When RhTaO4 (space group Cmm2) is calculated with DFT-r2SCAN, the V/N is 11.2 A^3/atom.